{"formula": "Ag₇In₃", "sg": "P3m1", "case": "biaxially strained by -0.75% in the (0001) plane", "xc": "LDA", "average DOS within approximately ±0.2 eV of the Fermi level [states/eV per atom]": 0.311, "average in-plane stress (tensile positive) [GPa]": -1.457}
{"formula": "PdPtSi2", "sg": "Pmn21", "case": "+3% biaxial strain in the (001) plane", "xc": "rSCAN", "average DOS within approximately ±0.2 eV of the Fermi level [states/eV per atom]": 0.227}
{"formula": "Ag₃Cu₂NiSn₂", "sg": "Pmm2", "xc": "MS2", "average DOS within approximately ±0.2 eV of the Fermi level [states/eV per atom]": 0.332}
{"formula": "Sn", "sg": "Fm-3m", "xc": "rev-vdW-DF2", "average DOS within approximately ±0.2 eV of the Fermi level [states/eV per atom]": 0.551, "mean Fermi velocity ⟨v_F⟩ [10⁵ m/s]": 14.22, "shear modulus (VRH average) [GPa]": 5.38, "polycrystalline Young's modulus (Hill) [GPa]": 15.50, "elastic tensor component C11 [GPa]": 44.29, "elastic tensor component C12 [GPa]": 42.67, "measured": "Sn (tetragonal, I41/amd): shear modulus 18.4 GPa; Sn (β (tetragonal), I41/amd): Young's modulus 44 GPa"}
{"formula": "Co2Si", "sg": "P63/mmc", "case": "at 6 GPa", "xc": "PBEsol", "average DOS within approximately ±0.2 eV of the Fermi level [states/eV per atom]": 0.850}
{"formula": "La₂MnAlO₆", "sg": "P4/mmm", "case": "pressure: 10 GPa", "xc": "MS2", "remark": "doubtful: the run may have ended in a false, metastable or unconverged electronic or spin state", "average DOS within approximately ±0.2 eV of the Fermi level [states/eV per atom]": 0.181, "electron spin polarization in an energy window around E_F [%]": -96.94, "largest atomic spin magnetic moment [μ_B]": 1.757}
{"formula": "ScB4P5", "sg": "R3m", "xc": "r2SCAN", "average DOS within approximately ±0.2 eV of the Fermi level [states/eV per atom]": 0.295}
{"formula": "Ni₆InAs", "sg": "P4/mmm", "case": "biaxially strained by +2.4% in the (100) plane", "xc": "WC", "remark": "doubtful", "average DOS within approximately ±0.2 eV of the Fermi level [states/eV per atom]": 0.595}
{"formula": "CaAl₂PbO₆", "sg": "P4/mmm", "case": "pressure: 1.5 GPa", "xc": "r2SCAN", "average DOS within approximately ±0.2 eV of the Fermi level [states/eV per atom]": 0.528}
{"formula": "InSb", "sg": "R-3m", "xc": "PBE", "average DOS within approximately ±0.2 eV of the Fermi level [states/eV per atom]": 0.597, "mean Fermi velocity ⟨v_F⟩ [10⁵ m/s]": 11.21}
{"formula": "Hg₃Sb", "sg": "Fm-3m", "xc": "PBE", "average DOS within approximately ±0.2 eV of the Fermi level [states/eV per atom]": 0.519, "mean Fermi velocity ⟨v_F⟩ [10⁵ m/s]": 7.273}
{"formula": "Heusler Co₂MnGa", "sg": "Fm-3m", "xc": "PBEsol", "average DOS within approximately ±0.2 eV of the Fermi level [states/eV per atom]": 0.544, "mean Fermi velocity ⟨v_F⟩ [10⁵ m/s]": 1.933, "electron spin polarization in an energy window around E_F [%]": 76.37, "largest atomic spin magnetic moment [μ_B]": 2.575, "measured": "ordered moment 3 μB (L21, for Mn)"}
{"formula": "TaMoS₂Te₂", "sg": "P-6m2", "xc": "rev-vdW-DF2", "average DOS within approximately ±0.2 eV of the Fermi level [states/eV per atom]": 0.584}
{"formula": "LuRu₃C", "sg": "Pm-3m", "case": "biaxially strained by -1.2% in the (110) plane", "xc": "r²SCAN+SOC", "average DOS within approximately ±0.2 eV of the Fermi level [states/eV per atom]": 0.582}
{"formula": "TaVIr₂", "sg": "P4/mmm", "xc": "r2SCAN", "average DOS within approximately ±0.2 eV of the Fermi level [states/eV per atom]": 0.838, "mean Fermi velocity ⟨v_F⟩ [10⁵ m/s]": 4.389}
{"formula": "MnFe₂", "sg": "Fmmm", "case": "biaxially strained by -1.5% in the (001) plane", "xc": "r2SCAN", "average DOS within approximately ±0.2 eV of the Fermi level [states/eV per atom]": 0.809, "mean Fermi velocity ⟨v_F⟩ [10⁵ m/s]": 3.568, "electron spin polarization in an energy window around E_F [%]": 48.87, "largest atomic spin magnetic moment [μ_B]": 2.407}
{"formula": "rhenium ditelluride", "sg": "P6₃/mmc", "xc": "LDA", "average DOS within approximately ±0.2 eV of the Fermi level [states/eV per atom]": 0.854}
{"formula": "ScPtCu₄", "sg": "F-43m", "xc": "LDA", "average DOS within approximately ±0.2 eV of the Fermi level [states/eV per atom]": 0.667}
{"formula": "CoNiCu", "sg": "I4mm", "xc": "PBE", "average DOS within approximately ±0.2 eV of the Fermi level [states/eV per atom]": 0.858, "mean Fermi velocity ⟨v_F⟩ [10⁵ m/s]": 3.284, "electron spin polarization in an energy window around E_F [%]": -63.07, "largest atomic spin magnetic moment [μ_B]": 1.644}
{"formula": "GeBiInSe₄", "sg": "I-4m2", "xc": "optB88-vdW", "average DOS within approximately ±0.2 eV of the Fermi level [states/eV per atom]": 0.209}
{"formula": "PtCuAl₃", "sg": "P3m1", "case": "biaxially strained by +1% in the (0001) plane", "xc": "r2SCAN", "average DOS within approximately ±0.2 eV of the Fermi level [states/eV per atom]": 0.176, "energy relative to the unstrained structure [meV per atom]": 2.728, "average in-plane stress (tensile positive) [GPa]": 2.833}
{"formula": "SrHfTe₆", "case": "two-dimensional structure, isotropic in-plane strain of +2%", "xc": "BLYP", "average DOS within approximately ±0.2 eV of the Fermi level [states/eV per atom]": 0.552, "energy relative to the unstrained structure [meV per atom]": 8.274, "avg. in-plane σ_2D (tension > 0) [N/m]": 2.237}
{"formula": "Mg2PbBiBr3", "sg": "P4/mmm", "xc": "PBE+D3", "average DOS within approximately ±0.2 eV of the Fermi level [states/eV per atom]": 0.143}
{"formula": "Li₂RhGa", "sg": "F-43m", "xc": "PBEsol", "average DOS within approximately ±0.2 eV of the Fermi level [states/eV per atom]": 0.332, "mean Fermi velocity ⟨v_F⟩ [10⁵ m/s]": 7.736}
{"formula": "WReS₂Se₂", "sg": "P-6m2", "xc": "LDA", "average DOS within approximately ±0.2 eV of the Fermi level [states/eV per atom]": 0.520, "largest atomic spin magnetic moment [μ_B]": 0.000}
{"formula": "Hf₄CSb₄", "sg": "I4/mmm", "xc": "SCAN", "average DOS within approximately ±0.2 eV of the Fermi level [states/eV per atom]": 0.800}
{"formula": "AlCu", "sg": "P4/nmm", "xc": "LDA", "average DOS within approximately ±0.2 eV of the Fermi level [states/eV per atom]": 0.243, "mean Fermi velocity ⟨v_F⟩ [10⁵ m/s]": 8.833}
{"formula": "L12 hafnium trialuminide", "sg": "Pm-3m", "xc": "PBEsol", "average DOS within approximately ±0.2 eV of the Fermi level [states/eV per atom]": 0.447, "shear modulus (VRH average) [GPa]": 68.48, "polycrystalline Young's modulus (Hill) [GPa]": 170.4, "elastic tensor component C11 [GPa]": 186.7, "elastic tensor component C12 [GPa]": 73.04, "elastic tensor component C44 [GPa]": 77.59}
{"formula": "MnCuCd₂", "sg": "P4/mmm", "xc": "r2SCAN", "average DOS within approximately ±0.2 eV of the Fermi level [states/eV per atom]": 0.381, "mean Fermi velocity ⟨v_F⟩ [10⁵ m/s]": 7.474, "electron spin polarization in an energy window around E_F [%]": -31.04, "largest atomic spin magnetic moment [μ_B]": 3.951}
{"formula": "ordered Hf₀.₅Zr₀.₅N", "sg": "P4/mmm", "case": "uniaxial strain ε = -2% along [100]", "xc": "r2SCAN", "average DOS within approximately ±0.2 eV of the Fermi level [states/eV per atom]": 0.296, "mean Fermi velocity ⟨v_F⟩ [10⁵ m/s]": 10.42, "energy relative to the unstrained structure [meV per atom]": 5.475, "applied uniaxial stress (σ > 0 for tension) [GPa]": -7.593}
{"formula": "ordered Ta₀.₅Nb₀.₅Ru", "sg": "P4/mmm", "xc": "PBEsol", "average DOS within approximately ±0.2 eV of the Fermi level [states/eV per atom]": 0.874, "shear modulus (VRH average) [GPa]": 89.62, "polycrystalline Young's modulus (Hill) [GPa]": 240.7, "elastic tensor component C11 [GPa]": 433.9, "elastic tensor component C12 [GPa]": 147.8, "elastic tensor component C13 [GPa]": 190.8}
{"formula": "KAsTe₂", "sg": "P4/mbm", "xc": "r²SCAN+rVV10", "average DOS within approximately ±0.2 eV of the Fermi level [states/eV per atom]": 0.634}